DFT results

DFT (r2SCAN) run on beryllium telluride BeTe (space group F-43m, #216), pure shear stress on the (111) plane in the [1-10] direction finished: interatomic distance of the most elongated Be-Te neighbor pair at 17.5% applied shear strain = 2.492 Å, interatomic distance of the most elongated Be-Te neighbor pair at 21% applied shear strain = 2.508 Å, interatomic distance of the most elongated Be-Te neighbor pair at 24.5% applied shear strain = 2.527 Å, interatomic distance of the most elongated Be-Te neighbor pair at 28% applied shear strain = 2.549 Å, interatomic distance of the most elongated Be-Te neighbor pair at 31.5% applied shear strain = 2.575 Å, interatomic distance of the most elongated Be-Te neighbor pair at 35% applied shear strain = 2.607 Å